* mullite-type YMn2O5: r²SCAN+U modulus of rigidity 90 GPa, modulus of elasticity in tension 231 GPa
* monoclinic Na2Ti6O13 (C2/m, No. 12): r²SCANh (remark: without LO-TO splitting) highest-frequency Γ mode without LO–TO splitting 977 1/cm
* tetragonal Ga2SnTe (P-4m2, No. 115): HSE06 total magnetic moment per atom 0.00 μB/atom
* orthorhombic TiTa4W3 (Pmmm, No. 47): r²SCAN, with independent particles extinction coefficient k of the film at 365 nm 2.66, 365 nm refractive index (RI) of the film 3.08
* orthorhombic Ni5Zn2Sn (Cmmm, No. 65): r2SCAN incompressibility 171 GPa
* cubic Ti2ReTc (Fm-3m, No. 225): r2SCAN total magnetic moment per atom 0.00 μB/atom
* hexagonal MoTeSe (P63mc, No. 186): G0W0@r²SCAN G0W0 onset of fast impact ionisation for electrons 2.99 eV, calculated G0W0 quasiparticle gap used in the ionisation rate calculation 1.03 eV, onset energy of fast impact ionization for holes (G0W0) 3.4 eV, G0W0 electron lifetime at 15 eV above the CBM 0.50 fs
* tetragonal Mg2CdZnS4(102) (I-42m, No. 121): r²SCAN+rVV10 surface formation energy 0.70 J/m^2
* Sc2GaC MAX phase: r2SCAN atomic volume 17.2 Å3/atom
* orthorhombic Rb2VO3 (Cmcm, No. 63): r²SCAN+U, with HSE06's ε∞ wavenumber of the highest vibrational mode at the Brillouin zone center with TO–LO splitting 871 1/cm, largest principal refractive index 1.89
* ScMn2Ga5 (I4/mmm): r2SCAN modulus of rigidity 64 GPa, modulus of elasticity in tension 155 GPa
* tetragonal Ba2OTe (P4/nmm, No. 129): G0W0@r²SCAN (with r²SCAN's spin-orbit coupling added) calculated min. direct gap (G0W0, incl. SOC) 3.13 eV, calculated G₀W₀+SOC gap difference Eg(direct) − Eg(fundamental) 0.00 eV
* Ag2NiMnO4 (P2/c): r²SCAN+U, with HSE06's ε∞ static εr 11.0
* chalcopyrite MgSiAs2 (I-42d): Boltzmann equation in the hybrid HSE06 relative coherence contribution to the lattice thermal conductivity at 300 K (HSE06) 0.63 %, HSE06 Boltzmann-transport lattice thermal conductivity anisotropy (highest/lowest direction) at 300 K 1.00, phonon thermal conductivity κph in the direction where it is lowest, from the Boltzmann equation with HSE06 at 300 K 19.94 W m⁻¹ K⁻¹, mean phonon Γ/ω (HSE06, 300 K) 0.5 %, average lattice thermal conductivity at 300 K from the Boltzmann transport equation (HSE06) 19.97 W m⁻¹ K⁻¹
* monoclinic RbCuHfSe3 (P21/m, No. 11): HSE06 atomic volume 26.6 Å3/atom
* orthorhombic Ho3OsO7 (C2221, No. 20): r2SCAN (remark: 4f moments left out) maximum on-site magnetic moment 1.34 μB, magnetisation μ0M 0.00 T, energy of the lowest non-ferromagnetic order relative to the ferromagnetic state -41 meV per magnetic atom
* Fe3Co4Ge2 (P-3m1), j: 0.3, double counting: fixed, bands: r2scan, kelvin: 600: r²SCAN+DMFT at 600 K with J = 0.3 eV and a fixed double counting, paramagnetic, with an assumed rate for phonons electrical resistivity ρ of the paramagnetic phase at 600 K from DMFT 88 μΩ cm
* orthorhombic Pr2Rh2Cu(110) (Cmce, No. 64): r2SCAN surface formation energy 1.28 J/m^2
* monoclinic Sc5AsTe5 (C2/m, No. 12): r2SCAN resistivity ρ at 300 K 41.0 μΩ cm
* orthorhombic MnGaAl (Amm2, No. 38): r²SCAN, from the optical spectrum Drude plasma frequency 3.18 eV
* orthorhombic CdAlBiTe (Pmn21, No. 31): r²SCAN+rVV10 incompressibility 44 GPa
* orthorhombic Er4GeS2 (Cmcm, No. 63): r2SCAN ρ 8.42 g/cm3, energy relative to the most stable decomposition products 44 meV per atom, DOS at EF 0.57 per eV per atom
* AsTeSe2 (P1), gap: HSE06, wavelength: 589, thickness: 500: r²SCAN with independent particles and HSE06's gap, where absorption reaches 1 per μm (remark: by direct transitions alone, 0.55 eV above the indirect gap) optical absorption edge taken at α = 1 μm⁻¹ 2.02 eV
* orthorhombic Cu2ZnSiS4 (Pmn21, No. 31): r²SCAN with the gap of HSE06, with independent particles n_max at 1550 nm 2.54
* orthorhombic V3N2(011) (Pmn21, No. 31): PBEsol surface formation energy 2.82 J/m^2
* BiWSbO6 (C2), temperature: 300, mass of: Sb, mass: 209.0: Boltzmann equation in r²SCAN, with Sb's mass set to 209 r2SCAN Boltzmann-transport lattice thermal conductivity κ_lat at 300 K, averaged over x, y and z, with the mass of one element artificially changed 2.79 W m⁻¹ K⁻¹, r2SCAN Boltzmann-transport lattice thermal conductivity κl along the best-conducting direction at 300 K after mass substitution on one element 3.65 W m⁻¹ K⁻¹, minimum over directions of the lattice thermal conductivity κl at 300 K from r2SCAN Boltzmann transport with mass substitution on one element 1.62 W m⁻¹ K⁻¹, lattice thermal conductivity anisotropy κ_max/κ_min at 300 K with one element's mass changed (BTE, r2SCAN) 2.25, mean phonon thermal conductivity of the isotopically pure crystal at 300 K from the Boltzmann transport equation in r2SCAN, with the mass of one element altered 2.80 W m⁻¹ K⁻¹, average phonon linewidth-to-frequency ratio at 300 K from the r2SCAN Boltzmann transport equation with the mass of one element modified 2.90 %
* Ti2NbSn (Cmcm): r2SCAN total magnetic moment per atom 0.00 μB/atom
* orthorhombic KNa2P (Pmmn, No. 59): HSE06 calculated lowest direct bandgap 0.94 eV
* La2Ni2Ag (Cmmm): r2SCAN atomic volume 21.9 Å3/atom
* tetragonal ZnSiAs2 (P-4m2, No. 115): perturbation theory (r²SCAN) AMSET input high-frequency relative permittivity 11.5
* orthorhombic BaRhCd (Pnma, No. 62): r2SCAN resistivity ρ at 300 K 45.8 μΩ cm
* tetragonal Ag2HgGeS4 (I-42m, No. 121), carriers: holes, per-atom: 0.05: r2SCAN SC transition temperature (r2SCAN, hole-doped, 0.05 h⁺/atom) 0.5 K, r2SCAN superconducting transition temperature from anisotropic theory with 0.05 holes per atom 0.6 K, λ (r2SCAN, 0.05 holes/atom) 0.439, r2SCAN ωln for hole doping of 0.05 per atom 8.0 meV